MACE-MPA-0 (machine-learned potential) gives CoMo2W in C2/m, monoclinic a heat of formation of 0.18 eV per atom.
revPBE+D3(BJ) gives ordered InSe0.5S0.5 in Cm, monoclinic (remark: doubtful: it includes the strain energy of another functional's geometry) a heat of formation of -0.57 eV per atom.
optB88-vdW gives C3NbTa2 in P-3m1, trigonal (remark: doubtful: it includes the strain energy of another functional's geometry) a heat of formation of -0.73 eV per atom.
LDA predicts that a sheet of NiBr2 in R-3m (1 layer) has a heat of formation of -0.64 eV per atom.
PBE gives ordered In1.5Ga0.5O3 in R3, rhombohedral a heat of formation of -1.57 eV per atom.
LAK gives ordered AlSb0.25As0.75 in P-43m, cubic a heat of formation of -0.46 eV per atom.
AM05 predicts that AlBiLaO6Sc in R3, rhombohedral has a heat of formation of -2.67 eV per atom.
PBEsol predicts that rock-salt NbC in Fm-3m has a heat of formation of -0.64 eV per atom. In experiments on it, the formation enthalpy is -140.7 kJ/mol (298 K).